First-principles data

[r2SCAN meta-GGA] LiYMo2O8 (space group P-1): highest vibration at Γ, without the longitudinal shift = 979 cm⁻¹, strongest Raman line between 120 and 400 cm⁻¹ = 324 cm⁻¹, scattering efficiency of the strongest Raman line between 120 and 400 cm⁻¹ = 169.4 10⁻⁹ per cm and steradian, scattering efficiency of all the Raman lines between 120 and 400 cm⁻¹, longitudinal ones aside = 645.1 10⁻⁹ per cm and steradian, share of the strongest Raman line between 120 and 400 cm⁻¹ in the spectrum's area = 13 %
[isotropic Eliashberg theory in PBEsol] Pa2O2N (space group P-3m1): superconducting temperature by isotropic Eliashberg theory = 0.0 K
[vdW-DF3-opt2] Tl5O2 (space group R3m): formation energy = -0.53 eV per atom
[r2SCAN meta-GGA] Zr3Ni3Sb4 (space group I-43d): formation energy = -0.72 eV per atom